- clean Si(001)-2×1, strained by +3.0% in its plane, neutral C atom on Si's site, 2.51 nm² supercell: r²SCAN+rVV10 (remark: this method missed its lab check; a bare dimer is flat rather than buckled in some state; on this stretched face a flat dimer may be lower) segregation energy from the ninth atomic layer to the top atomic layer (negative if favourable) -1.24 eV, E$_{seg}$ from layer 9 to layer 2, negative if favourable -0.61 eV, E$_{seg}$ (9th → 3rd atomic layer, between the dimer rows), negative when favorable 0.32 eV, layer-9-to-layer-3 segregation energy at an under-row site, negative for favourable segregation -0.82 eV, segregation energy from the ninth atomic layer to the fourth atomic layer (between the dimer rows), negative if favorable 0.27 eV, E$_{seg}$(9→4, under a dimer row), negative if favourable -0.94 eV
- aqueous cleavage of the Ge-Ge bond of GeH3-GeH3 (a cluster model of germanium) by acid hydrolysis with H3O⁺, direct reaction in 1 M etchant without forming an adduct, 3 extra explicit solvent waters: LC-ωPBE-D3(BJ)/SMD//B3LYP-D4 (remark: this method missed its lab check; the change with temperature is unreliable; ωB97M-V's barriers for Ge and SiGe are far above those from measured etch rates) log10 of the Eyring rate constant per bond (s⁻¹) at 80 °C and 1 M etchant -18.3, log10 of the Eyring rate constant per bond (s⁻¹) at 160 °C and 1 M etchant -14.0
- tetragonal (P4mm) PbZr$_{0.5}$Ti$_{0.5}$O$_3$(001) sandwiched between short-circuited Rh(001) electrodes, 16 cation planes thick, ending in (Zr,Ti)O2 below and PbO above, ordered alloy, fcc Rh strained to fit the film, single domain, polarized away from the top interface: LDA on r²SCAN+rVV10 geometries (remark: the same calculation in HSE06 missed its lab check; the electrode is strained by up to 6.0%; an interface reacted) E$_C$ − E$_F$ at the interface that the polarisation points away from 0.97 eV, φ$_{Bn}$ at the interface where P points from the film into the electrode 0.54 eV, hole Schottky barrier height with polarization pointing away from the interface 1.37 eV, hole injection barrier at the electrode to which the polarization points 1.80 eV
- complexation equilibrium [Zn(H$_2$O)$_6$]²⁺ + C$_2$H$_6$O$_7$P$_2$²⁻ ⇌ [Zn(C$_2$H$_6$O$_7$P$_2$)(H$_2$O)$_4$] + 2 H$_2$O in water, ligand, in any protonation state: 1-hydroxyethane-1,1-diphosphonate: r²SCAN-D4/SMD//B3LYP-D4 with 12 explicit outer waters (remark: the same calculation in ωB97M-V/SMD missed its lab check; the method's mean absolute error on like measurements is 2.9 log units) log₁₀ K$_{bind}$ (25 °C) 6.2
- amorphous ternary oxide containing gallium and zinc in a mole ratio of 1 to 1, O atom (bonded to 2 Ga and 2 Zn; to 2 Ga and 1 Zn without the defect; 2.96 Å from the defect) at an O vacancy (charge 0; the missing O was bonded to 2 Ga and 1 Zn; nearest metals Ga at 1.6 Å, Zn at 1.7 Å, Ga at 2.8 Å, Zn at 3.0 Å and Ga at 3.2 Å): r²SCAN (remark: not checked against measurements; a learned potential made the glass; with the core hole its sign may differ) initial-state O 1s core-level shift (CLS) from the mean O binding energy in the defect-free film 0.27 eV, O 1s binding energy shift in the initial-state approximation, relative to the same atom without the defect -0.28 eV
- amorphous ternary oxide containing gallium and zinc in a mole ratio of 1 to 5, O atom (neighbours Ga at 1.91 Å (which has 4 O), Zn at 1.96 Å (4 O), Zn at 1.98 Å (3 O), Zn at 1.98 Å (3 O); 2.64 Å from the defect) at an O vacancy holding one H (charge +1; as H on metal; the missing O was bonded to 5 Zn; nearest metals Zn at 2.1 Å, Zn at 2.1 Å, Zn at 2.4 Å, Zn at 2.4 Å and Zn at 2.8 Å): r²SCAN ΔSCF (remark: not checked against measurements; a learned potential made the glass; without the cell's charged background, about 0.2 eV higher per unit of positive charge) O 1s core-level shift (CLS) from the mean O binding energy in the pristine film 0.75 eV
- shorted parallel-plate capacitor made of (0001)-oriented WZ Al$_{0.86}$B$_{0.14}$N and (111)-oriented, nitrogen-terminated NbN electrodes, film thickness 8 cation layers, ordered zigzag chains of the minor cation, B1-NbN constrained to the film's in-plane lattice, one domain: PBEsol with a finer k-mesh on r²SCAN+rVV10 geometries (remark: the same calculation in HSE06 missed its lab check; an electrode reconstructed; an interface reacted) E$_C$ − E$_F$ at the interface that the polarisation points away from 3.03 eV, φ$_{Bn}$ at the interface where P points from the film into the electrode 2.10 eV, hole Schottky barrier height with polarization pointing away from the interface 0.95 eV, hole injection barrier at the electrode to which the polarization points 1.89 eV
- clean wurtzite ZnO(10-10), surface O atom (bonded to 3 Zn, and to Hf of the adsorbate; 0.2 Å below the adsorbate-free surface's top heavy atom; one of 2 alike) beside intact adsorbed HfCl4, θ = 0.75 nm⁻²: HSE06 ΔSCF on r²SCAN+rVV10 geometries (remark: its lab check passed, but had no case like this) O 1s binding energy (referenced to the vacuum level of the adsorbate-free surface, calibrated to one measured line) 535.80 eV, O 1s BE shift from the substrate signal 0.43 eV
- the reaction Al(CH3)Cl2* → Al(CH3)Cl* + Cl* on Al-terminated Ni2Al3(10-11): optB88-vdW//rev-vdW-DF2 (remark: the same calculation in rev-vdW-DF2 missed its lab check) barrier height from the adsorbed reactant to the transition state 0.38 eV, saddle-point energy with respect to the gaseous reactant -2.07 eV
- initial complex formed between MoCl$_2$F$_2$ and HF in the gas phase before protolytic cleavage to MoClF$_3$ and HCl, spin multiplicity 3: ωB97M-V//ωB97X-D3(BJ) (remark: not checked against measurements) enthalpy relative to the separated reactants at 298 K -39.4 kJ mol⁻¹
- zinc-blende GaP in F-43m, cubic, gallium-site antimony ($\mathrm{Sb_{Ga}}$), M$_{tot}$ = 0 μ_B at q = +2, M$_{tot}$ = 1 μ_B at q = +1: HSE06 (remark: such values missed their lab check) Franck–Condon relaxation energy in charge state +2 after a vertical transition from charge state +1 0.27 eV, Huang-Rhys parameter for charge state +2, from the relaxed geometry of charge state +1 10, accepting-mode phonon energy ħΩ for charge state +2, along the +2/+1 configuration coordinate 26 meV, Franck–Condon relaxation energy in charge state +1 after a vertical transition from charge state +2 0.26 eV, Huang-Rhys parameter for charge state +1, from the relaxed geometry of charge state +2 10, accepting-mode phonon energy ħΩ for charge state +1, along the +2/+1 configuration coordinate 25 meV
- baddeleyite (ZrO$_2$), zirconium-site platinum ($\mathrm{Pt_{Zr}}$), charge -1, spin 1/2, about C1 symmetry, nucleus: O with 1 Pt at 2.12 Å and 3 Zr at 2.16 to 2.31 Å, 2.12 Å from the atom with the most spin: DD-PBE0 on HSE06 geometries (remark: this charge is never the stable one) isotropic hyperfine interaction with the oxygen-17 nucleus -7.77 MHz, anisotropic ¹⁷O hyperfine coupling constant b (A∥ = a + 2b) -2.43 MHz, ¹⁷O quadrupole coupling constant -4.03 MHz, net unpaired spin inside the atomic Voronoi polyhedron 0.011 electrons
- O vacancy with added N near the amorphous Al$_2$O$_3$/amorphous InGaZnO$_4$ interface, a-InGaZnO$_4$ side of interface 2, d = 0.7 Å: HSE06 (remark: one site in one model; a lower structure may be missing; the passivant doesn't stay bonded at the defect; includes a wider rearrangement of the stack; an unsure charge correction; its depth differs with its charge; not checked against measurements) E$_b$(N) at E$_F$ = E$_V$ of a-InGaZnO$_4$ (vs. free N atom, E$_b$ > 0 means bound) 7.87 eV, binding energy of N relative to a free N atom (positive if bound), Fermi level at midgap of amorphous InGaZnO$_4$ 3.93 eV
- amorphous In-Ga-Zn oxide (In:Ga:Zn = 1:1:2), O atom (bonded to 1 Ga and 2 Zn; 2.35 Å from the defect) at an O vacancy holding two H (charge +2; as one H on metal and a hydroxyl; the missing O was bonded to 1 Ga and 2 Zn; nearest metals Ga at 1.9 Å, Zn at 2.0 Å, Zn at 2.5 Å, Ga at 3.3 Å and Zn at 3.4 Å): HSE06 on r²SCAN geometries (remark: such values missed their lab check; a learned potential made the glass) NQCC C_Q for ¹⁷O 4.61 MHz
- the aqueous cleavage of the Si-O bond of Si(CH=CH2)(CH3)2-OSiH3 (a cluster model of a silylated oxide or low-k film) by OH⁻, 3 further explicit waters, etchant at 1 mol/L, associative path: ωB97M-V/C-PCM//B3LYP-D4 (remark: this method missed its lab check; the change with temperature is unreliable) log10 of the Eyring rate constant per bond (s⁻¹) at 80 °C and 1 M etchant 1.8
- Zn-doped Ge (Fd-3m, 6.8×10²⁰ cm⁻³, 1.56 at.% substitutional Zn), neutral dopants in a periodic supercell, undoped r2SCAN lattice parameters, without SOC, CBM taken at L: TASK on r²SCAN geometries (remark: not checked against measurements) energy shift of the top of the valence band on doping, with the cores of the host atoms lined up 0.219 eV, band-unfolding weight of the VBM state 91 %, Zn contribution to the valence band maximum 3.9 %, change in CBM energy due to doping, with the host atom cores as reference 0.097 eV, unfolded weight at the conduction band edge E$_c$ 96 %, Zn character at the bottom of the conduction band 0.5 %
- an α-In2Se3-type monolayer of Al2Se2Te (Se-Al-Se-Al-Te from the bottom), the polar form is the one with its fourfold metal below, in a form with sixfold metals and the middle anion centred (AbCaB), on the polar form's lattice: PBEsol (remark: not checked against measurements; the gap closes away from the polar form, so it's sensitive to the k-mesh) energy relative to the polar phase 264.99 meV per 5-atom cell
- HfO$_2$/SiO$_2$/Si$_{0.75}$Ge$_{0.25}$(001) (channel strained to Si), Ge atom (bonded to 2 Si at 2.33 to 2.35 Å, 1 Ge at 2.42 Å and 1 Sb at 2.60 Å; bonded to the added Sb; 1.9 Å into the Si0.75Ge0.25 from the Si0.75Ge0.25/SiO2 interface at the channel's lower face) at a Si dangling bond (backed by two Ge and one Si) with Sb in place of the Si (charge 0; 0.2 Å into the Si0.75Ge0.25 from the Si0.75Ge0.25/SiO2 interface at the channel's lower face) in a stack: r²SCAN ΔSCF on HSE06 geometries (remark: atoms' shifts narrowly missed their lab check; one small model of the interface; the alloy is an ordered stand-in) Ge 2p core-level shift relative to the mean binding energy inside defect-free Si$_{0.75}$Ge$_{0.25}$ -0.10 eV
- perovskite-type NaTaO$_3$, (111)-oriented film under -2% biaxial strain, space group P21/c, pseudocubic setting with a ≤ b ≤ c: PBEsol on r²SCAN+rVV10 geometries (remark: not checked against measurements) avg. O Born effective charge (BEC, aa component) -3.11 e, average Z*$_{bb}$(O) -3.10 e, mean oxygen Born dynamical charge along c -3.10 e
- Int2 (Al(OH)$_2$(H$_2$O)-AsH$_2$ + HF, Al–As cleavage, AlAs cluster model, aq.), 3 further explicit waters, etchant at 1 mol/L, a path on which the metal first binds the new group; at this point: with the bond whole and a new group other than water on the metal: B3LYP-D4/C-PCM interatomic distance r(Al-As) for the bond to the departing group 2.649 Å, Al–F bond distance (new bond) 1.765 Å, ∠(new ligand–central atom–leaving group) 84 °
- gas-phase reaction ScHCl$_2$ + H$_2$ → ScH$_2$Cl + HCl: collision-limit rate theory on PW6B95-D3(BJ)//ωB97X-D3(BJ) (remark: the same calculation in ωB97M-V missed its lab check on rates; no saddle was found, and the real rate may be far lower) base-10 logarithm of an upper limit to the limiting high-pressure rate constant k$_∞$ in cm³ molecule⁻¹ s⁻¹ at 100 °C -38.9, base-10 logarithm of an upper limit to the limiting high-pressure rate constant k$_∞$ in cm³ molecule⁻¹ s⁻¹ at 200 °C -32.4, base-10 logarithm of an upper limit to the limiting high-pressure rate constant k$_∞$ in cm³ molecule⁻¹ s⁻¹ at 300 °C -28.1, base-10 logarithm of an upper limit to the limiting high-pressure rate constant k$_∞$ in cm³ molecule⁻¹ s⁻¹ at 400 °C -25.1
- TaAl3 in I4/mmm, D022 structure, under a constant hydrostatic tension of 2 GPa, in tension along [100], other stresses relaxed, stress and strain counted from the hydrostatic state: r²SCAN minimum phonon frequency over q-points commensurate with a small supercell at a tensile strain of 10% (excluding acoustic modes at Γ, imaginary given as negative) 1.89 THz, minimum phonon frequency over q-points commensurate with a small supercell at a tensile strain of 12.5% (excluding acoustic modes at Γ, imaginary given as negative) 1.16 THz
- Al1 C1 V2 in P6$_3$/mmc, hexagonal, palladium diffusion by exchange with a vacancy, substituting for Al, as a complex with a vacant Al site: r²SCAN μ(Pd) at the transition state 0 Bohr magnetons, saddle-point relaxation volume 1.9 Å³, minimum Pd-Al distance at the transition state 2.40 Å, minimum Pd-V distance at the transition state 2.49 Å
- reaction (Cp)* → cyclo[CCHCHCHCH]* + H* on Ir(111) precovered with 3.9 N per nm², surface cell area 1.03 nm²: r²SCAN+rVV10//rev-vdW-DF2 (remark: the same calculation in rev-vdW-DF2 missed its lab check on clean surfaces' barriers) barrier height from the adsorbed reactant to the transition state 1.20 eV, reverse activation barrier from the separately adsorbed products 0.61 eV, change in transition-state energy from the clean surface, with both energies relative to the gas 0.50 eV